First-principles data

r²SCAN ΔSCF on r²SCAN+rVV10 geometries gives a surface O atom (bonded to H and 2 La, and to Zr of the adsorbate; level with the adsorbate-free surface's top heavy atom; one of 2 alike) beside the adsorbed product of the step O-Zr(C5H5)(NMe2)2* + H2O → O-Zr(C5H5)(NMe2)(OH)* + HNMe2 (earlier: ZrCp(NMe2)3 binds at O-H and loses NMe2 as HNMe2) on hydroxylated (0001) slab of hexagonal La<sub>2</sub>O<sub>3</sub> (OH coverage: 10.0 nm⁻²) (θ = 0.83 nm⁻²) (remark: its lab check passed, but had no case like this; one of several forms of this termination; the surface is metastable, as it has a lower form; the substrate's O line converged slowly; the product may have lower forms) an initial-state contribution to the substrate-referenced oxygen 1s binding-energy shift of 1.14 eV.
r²SCAN ΔSCF on r²SCAN+rVV10 geometries predicts that an O atom (in CH3O3Zn; bonded to C, O and Zn) of the adsorbed product of the step O-ZnMe* + O3 → O-Zn(OOOMe)* (earlier: ZnMe2 binds at O-H and loses Me as CH4) on α-cristobalite SiO<sub>2</sub> (101) with silanol number α<sub>OH</sub> = 4.9 nm⁻² (single silanols) (θ = 0.61 nm⁻²) (remark: its lab check passed, but had no case like this; the product may have lower forms) has an initial-state contribution to the substrate-referenced oxygen 1s binding-energy shift of 2.26 eV.